DFT results

* Li7Ge2 in Cmmm, r2SCAN structure, axes c < a < b: r²SCAN + Boltzmann transport with a constant mean free path (remark: this method missed its lab check; so anisotropic that a polycrystal's value can lie far from the mean) ordinary weak-field Hall coefficient at 295 K (negative if electron-like) (field along a) -13.2 ×10⁻¹⁰ m³/C, ordinary weak-field Hall coefficient at 295 K (negative if electron-like) (field along b) -10.2 ×10⁻¹⁰ m³/C, ordinary weak-field Hall coefficient at 295 K (negative if electron-like) (field along c) 15.0 ×10⁻¹⁰ m³/C, ordinary weak-field Hall coefficient at 295 K (negative if electron-like) (averaged over directions) -2.80 ×10⁻¹⁰ m³/C
* step in which adsorbed C2H5 and adsorbed O react to give adsorbed C2H4 and adsorbed OH on W(110): harmonic transition-state theory on optB88-vdW//rev-vdW-DF2 (remark: the same calculation in rev-vdW-DF2 missed its lab check on barriers) log10 of the forward rate constant in s⁻¹ (200 °C, per site at unit coverages) 0.1, log10 of the forward rate constant in s⁻¹ (300 °C, per site at unit coverages) 2.3, log10 of the forward rate constant in s⁻¹ (400 °C, per site at unit coverages) 3.9, log10 of the backward rate constant in s⁻¹ (300 °C, per site at unit coverages) 8.2
* free-standing rutile (P42/mnm) TiO2(100) slab with 6 cation layers, in-plane lattice relaxed, with areas as cut, bare: HSE06 on r²SCAN+rVV10 geometries (remark: not checked against measurements; the k-mesh can miss a band edge) electron affinity (from the bulk band edge, mean of both faces) 5.12 eV
* methylated a-SiO2 (SiOCH model) with 2.8 Si-CH3 and 1.4 OH per nm², inhibitor layer of butanoic acid (bound by nPrCOOH + OH* → C4H7O2* + H2O), 1.45 nm² cell: optB88-vdW//r²SCAN+rVV10 (remark: r2SCAN+rVV10 missed its lab check on layers' densities and losses; another form might fill its gaps; one patch of a glass that a learned potential made; the slab may have a lower form) saturation coverage (until sites run out or further molecules gain over 0.6 eV less than the first) 0.7 molecules per nm²
* otherwise hydrogen-terminated Si(001) 2x1 surface, reaction PH2C(CH3)3(g) → PHC(CH3)3* + H* (dissociative adsorption) at neighbouring atoms of two dimers in one row (bare Si and bare Si), 2.36 nm² cell: r²SCAN+rVV10 zero-point correction to the activation barrier (from the adsorbed state) -0.10 eV, zero-point correction to the transition-state energy (relative to the separated reactants) -0.07 eV, zero-point correction to the adsorption energy before reaction 0.03 eV, zero-point correction to the reaction energy (from the separated reactants to the product) 0.00 eV
* bare Mo(110), reaction MoO2Cl2 → MoOCl2* + O* at a full inhibitor layer of CF3COOH (bound by CF3COOH → C2OF3* + O* + ½ H2; 3.9 per nm²), 1.54 nm² cell: rev-vdW-DF2//r²SCAN+rVV10 (remark: not checked against measurements; its electronic state is in doubt) transition-state energy (relative to the separated reactants) -1.11 eV, activation barrier (from the adsorbed state) 0.33 eV, shift of the transition-state energy by the inhibitor (inhibited less uninhibited surface, each at its best site) 3.54 eV
* substitutional B at a lattice site 5.2 Å below the ferromagnetic Ni(100) surface: rev-vdW-DF2 height of B above the clean surface's top atoms -5.22 Å, displacement of B from the lattice site 0.40 Å, distance from B to the nearest Ni 2.16 Å, Bader charge of B -0.10 e, change in the slab's magnetic moment -2.1 μB, largest displacement of a host atom 0.13 Å
* single gas-phase pair of neutral Cd and Sn atoms, lowest electronic state found: scalar-relativistic r²SCAN highest occupied orbital energy (0.35 Å apart) -4.97 eV, highest occupied orbital energy (0.4 Å apart) -4.93 eV, highest occupied orbital energy (0.45 Å apart) -5.34 eV, highest occupied orbital energy (0.5 Å apart) -6.16 eV, highest occupied orbital energy (0.6 Å apart) -4.40 eV, highest occupied orbital energy (0.7 Å apart) -4.11 eV
* reaction Co(acac)3(g) + SiH3N(CH3)2(g) → CoSi(s) + 2 CH2CCHCCH(g) + HCN(g) + 6 CO(g) + 21/2 H2(g), acac: acetylacetonate: ωB97M(2) with measured sublimation enthalpies and rev-vdW-DF2's formation energy of the solid (remark: the same calculation in ωB97M-V missed its lab check) reaction enthalpy at 298 K 15.83 eV
* amorphous In-Ga-Zn-O (In:Ga:Zn = 2:1:1), In atom (neighbours O at 2.09, 2.10, 2.15, 2.16, 2.19 and 2.58 Å; nearest metal Zn at 3.03 Å), defect-free, quenched sample 7: HSE06 ΔSCF on r²SCAN geometries (remark: not checked against measurements; a learned potential made the glass) core-level In 3d binding-energy shift (relative to its element's mean in the defect-free film) -0.32 eV
* bare amorphous InGaZnO4, C atom (in C6H18N3Si; bonded to 3 H and N; C-N 1.45 Å; one of 5 alike) of reacted SiH(NMe2)3 (split into C6H18N3Si (on O and Zn) and H (on Ga)), coverage 0.86 per nm²: r²SCAN ΔSCF on r²SCAN+rVV10 geometries (remark: not checked against measurements; one small patch, and a learned potential made the glass; other products may be lower) core-level C 1s binding-energy shift (relative to C bonded to 3 H and N in gaseous SiH(NMe2)3) 0.60 eV, initial-state part of the C 1s shift (relative to C bonded to 3 H and N in gaseous SiH(NMe2)3) 1.36 eV, final-state (screening) part of the C 1s shift (relative to C bonded to 3 H and N in gaseous SiH(NMe2)3) -0.76 eV
* gaseous Zr(OH)⁻, triplet, anion of: hydroxozirconium: PBE0-D3(BJ)//ωB97X-D3(BJ) (remark: the singlet is spin-contaminated, so the true gap is probably about twice this) electronic energy of the singlet relative to the triplet 0.23 eV
* alpha-Al2O3, hafnium dopant on an aluminum site (Hf_Al), in its lowest form at each charge: r2SCAN (remark: the supercell may bias an open shell's anisotropy; not checked against measurements) slope of the formation energy with tensile biaxial strain in the (001) plane (charge 0) -379 meV/%, slope of the formation energy with tensile strain under uniaxial stress along [100] (charge 0) -134 meV/%
* N2H4* → NH2NH* + H* on Ru(0001) precovered with 11.8 O/nm², 1.02 nm² cell: rev-vdW-DF2 (remark: not checked against measurements) reaction energy (each species adsorbed separately) 0.09 eV
* gaseous ZnEt(NEt2), name: (diethylamido)(ethyl)zinc: r²SCAN-D4//ωB97X-D3(BJ) (remark: not checked against measurements) vertical ionization energy 7.13 eV, adiabatic ionization energy 6.93 eV
* MgCp2 adsorbed on Si0.5Ge0.5(100)-(2×1), with one Cl on each dimer atom, coverage 0.82 per nm², intact: ωB97M-V//r²SCAN+rVV10 (remark: not checked against measurements; one random arrangement of the alloy; at best metastable, as a reacted form is lower in r2SCAN+rVV10) adsorption energy (negative if bound) -0.55 eV
* amorphous-phase Ga2O3, O atom (bonded to 3 Ga; 3.46 Å from the defect) at interstitial H (charge -1; as a hydroxyl; nearest metals Ga at 2.4 Å, Ga at 2.7 Å, Ga at 2.8 Å, Ga at 2.9 Å and Ga at 3.1 Å): LAK on r²SCAN geometries (remark: such values missed their lab check; a learned potential made the glass; metals trap two of the electrons, and in HSE06 such forms are almost never as stable as charge +1) quadrupole coupling C_Q of ¹⁷O 4.01 MHz
* HfO2 in Pca2_1, carbon dopant on an oxygen site (C_O), charge -1, spin 1/2, on the O site with 4 Hf at a mean 2.18 Å, about C1 symmetry, nucleus: O with 3 Hf at 2.09 to 2.12 Å, 4.26 Å from the atom with the most spin: r²SCAN on HSE06 geometries (remark: the electron may be partly the host's own) quadrupole coupling eQVzz/h of ¹⁷O 1.75 MHz, net spin on the atom (in its Voronoi cell) 0.018 electrons
* wurtzite ZnO in P63mc, Cu on Zn's site next to interstitial H, charge +1, spin 1/2, about Cs symmetry, nucleus: Cu with 3 O at 1.84 to 1.90 Å and 1 H at 1.99 Å, part of the defect and with the most spin: HSE06 net spin on the atom (in its Voronoi cell) 0.715 electrons, net s spin on the atom (in its PAW sphere) 0.007 electrons, net p spin on the atom (in its PAW sphere) 0.009 electrons, net d spin on the atom (in its PAW sphere) 0.690 electrons
* zincblende AlN with 18.8% Hf and 6.25% charge-compensating vacancies on the cation sublattice, stress-free, one quasi-random Al36Hf9N48 cell: r2SCAN (remark: not checked against measurements) lattice constant a 4.464 Å
* wurtzite GaN with Gd on 8.33% of the cation sites, (0001) film at -3% biaxial strain, one quasi-random Ga44Gd4N48 cell: LDA (remark: the same calculation in r2SCAN+rVV10 missed its lab check) optical permittivity perpendicular to c 5.81, optical permittivity along c 6.18
* a-Ta2O5 (4.7 OH/nm²), reaction MoF6 → MoF5* + F* (with one of the surface's O pulled off it and onto the Mo in the product's settled form), 1.27 nm² cell: r²SCAN+rVV10 (remark: not checked against measurements; one patch of a glass that a learned potential made; the slab has a lower form) reaction energy (from the separated reactants to the adsorbed products, with the surface annealed) -1.80 eV
* gas-phase DEA reaction PtOBr + e⁻ → PtBr + O⁻: r²SCAN-D4//ωB97X-D3(BJ) (remark: not checked against measurements; a ground state's spin is unsure) thermochemical threshold energy at 0 K 3.19 eV
* gaseous WO2Cl2: PBE0-D3(BJ) W-Cl distance (centre to ligand) 2.246 Å, W-O distance (centre to ligand) 1.686 Å, intrinsic atomic orbital charge on the central W 1.67 e, Bader charge on the central W 2.70 e
* amorphous In-Ga-Zn-O (In:Ga:Zn = 2:2:1), O atom (bonded to 3 In at 2.02 to 2.10 Å), defect-free, quenched sample 4: r²SCAN with semicore states (remark: such values missed their lab check; a learned potential made the glass) quadrupole coupling C_Q of ¹⁷O 4.28 MHz
* GaSb in F-43m, carbon on a gallium site at a coherent twin boundary (CTB) on (111), a rotation twin, charge +1: HSE06 on r²SCAN geometries (remark: not checked against measurements) segregation energy (on the site nearest the fault plane, negative if bound, from the side of the polar fault on which the guest's energy is lower) 0.009 eV, segregation energy (on the lowest site near the fault, negative if bound, from the side of the polar fault on which the guest's energy is lower) -0.026 eV
* dissociation step Rh(CO)4(ad) → Rh(CO)3(ad) + CO(ad) on Rh(111) precovered with 4.0 × 10¹⁴ CO/cm², 1.01 nm² cell: optB88-vdW//rev-vdW-DF2 (remark: the same calculation in rev-vdW-DF2 missed its lab check on clean surfaces' barriers; a ligand is bound by another atom than usual) activation barrier from the adsorbed reactant 0.10 eV
* gaseous [Sr(NEtMe)2]2: PBE0-D3(BJ) shortest Sr-N distance (centre to ligand) 2.334 Å, longest Sr-N distance (centre to ligand) 2.738 Å, intrinsic atomic orbital charge on the central Sr 1.80 e, Bader charge on the central Sr 1.54 e, distance between the two central atoms 3.259 Å
* Zr5SiSb3 in P6_3/mcm, r2SCAN structure: PBEsol ballistic conductance per area (across the (0001) plane) 0.312 ×10¹⁵ S/m², ballistic conductance per area (across the (10-10) plane) 0.226 ×10¹⁵ S/m², ballistic conductance per area (across the (11-20) plane) 0.226 ×10¹⁵ S/m², ballistic conductance per area (across the (10-11) plane) 0.278 ×10¹⁵ S/m²
* polar orthorhombic Pca2₁ ZrO2 with Y on an Zr site paired with a vacant O site at the 180° domain wall on (010), with the tetragonal pattern reversed and the polar layers in register, which is locally Pbca, charge +1, defect at (0, 0, 0) and (-0.25, -0.25, 0.25) of the non-polar parent's cell, 3-fold O site, one defect per 54 Å² of wall, wall moving with oxygen crossing the cation plane: HSE06 on r²SCAN+rVV10 geometries (remark: not checked against measurements) barrier for the same area of wall without the defect 0.768 eV
* dissociative electron capture by gaseous PCl2(NCO) to give PCl(NCO)⁻ and atomic chlorine: ωB97M-V//ωB97X-D3(BJ) (remark: not checked against measurements) thermochemical threshold energy at 0 K 1.65 eV
* dissociative electron capture by gaseous SnF3Br to give SnF2Br⁻ and atomic fluorine: r²SCAN-D4//ωB97X-D3(BJ) (remark: not checked against measurements) thermochemical threshold energy at 0 K 0.54 eV